With r²SCAN, we obtain for monoclinic MgCdZnO₃ in Cm ((001) in-plane biaxial strain of +0.5%) an electron band mass of 0.23 m₀.

With GGA-PBE, we obtain for SnSiO4 in F222 (-1% biaxial strain in the (001) plane) an electron band mass of 0.61 m₀.

With rev-vdW-DF2, we obtain for orthorhombic AlB₃N₄ in Imm2 an electron band mass of 0.51 m₀.

Calculations on monoclinic YScAl₂O₆ in P2₁/c (P = 5 GPa) with GGA-PBEsol yield an electron band mass of 0.47 m₀.

Calculations on monoclinic Na₆BiSbO₈ in P2 (biaxially strained by -4.5% in the (100) plane, cell otherwise fixed) with GGA-PBEsol yield an electron band mass of 0.44 m₀.

Calculations on wurtzite aluminium nitride in P6₃mc (uniaxial [0001] strain of +1.6%) with PBEsol+D3 yield an electron band mass of 0.35 m₀.

Calculations on cubic ordered Ba₀.₇₅Sr₀.₂₅O in Pm3̄m with GLLB-SC yield an electron band mass of 0.54 m₀.

Calculations on tetragonal GeSc₂Te₄ in I4̄m2 with GGA-PBE (remark: doubtful: the gap is so narrow that the bands may be inverted) yield an electron band mass of 0.41 m₀.

Calculations on Mg3Cd3Zn2O8 in Pmm2 (+3% biaxial strain in the (001) plane) with r²SCAN yield an electron band mass of 0.23 m₀.

Calculations on monoclinic ordered Cd₀.₂₅Zn₀.₇₅S₀.₇₅Se₀.₂₅ in Cm ((001) in-plane biaxial strain of +0.8%) with DFT-LDA yield an electron band mass of 0.12 m₀.

Calculations on orthorhombic ordered Ba₀.₅Sr₀.₅ZrO₃ in Amm2 ((001) in-plane biaxial strain of +1%) with GGA-PBEsol yield an electron band mass of 0.54 m₀.

Calculations on a 2D form of CaH₂O₂ with PBEsol+U yield an electron band mass of 0.74 m₀.

Calculations on monoclinic Rb₂N₂O₃Se₂S in Pm ((001) in-plane biaxial strain of -0.8%) with GGA-PBEsol (remark: doubtful) yield an electron band mass of 1.20 m₀.

With WC, we obtain for BaPbN2C2S2Cl2 in Pm (-1.6% uniaxial strain along [010]) an electron band mass of 0.82 m₀.

Calculations on rhombohedral CaZnO₂ in R3m (R3m chemical order, 38% hetero-pairs) with r²SCAN yield an electron band mass of 0.41 m₀.

With r²SCAN, we obtain for a 2D form of gallium monosulfide an electron band mass of 0.51 m₀.